Simulation summary

* hydroxylated α-cristobalite SiO2(101) (4.9 OH/nm², single silanols), etch step (*O)2(*S)SiF + H2O(g) → (*O)2SiF(OH) + *SH (H2O breaking the Si-S back bond; S in place of one of the site's O neighbours), 1.63 nm² slab model: HSE06-D3(BJ)//r²SCAN+rVV10 (remark: r2SCAN+rVV10 missed its lab check on barriers) activation energy from the adsorbed state 1.75 eV, transition-state energy relative to the separated reactants 1.15 eV, reverse activation energy 0.75 eV
* hydrogen-passivated (2×1) reconstruction of the silicon (001) surface, outside the reaction site, reaction SiH3CH3(g) → SiH3* + CH3* (dissociative adsorption) at the two atoms of one dimer (bare Si and bare Si), lateral cell area of 2.36 nm²: HSE06-D3(BJ)//r²SCAN+rVV10 with a ωB97M-V cluster correction (remark: r2SCAN+rVV10 missed its lab check on barriers) activation energy from the adsorbed state 1.41 eV, transition-state energy relative to the separated reactants 0.85 eV, reverse activation energy 3.27 eV, Ea,overall (largest energy increase from any state to a later one) 1.41 eV